Computed values

With r2SCAN meta-GGA, we obtain for the MnP-type NiSi(010) / about 5 Å of melt-quenched TaN / MnP-type NiSi(010) junction (minimum-energy sample out of 3 small ones, bottom layer first, close-packed directions ∥) (remark: a learned potential made the glass; the film has reacted with the leads) an average net charge of the interlayer's tantalum atoms from Bader partitioning of 1.80 e and an average net charge of the interlayer's nitrogen atoms from Bader partitioning of -1.70 e.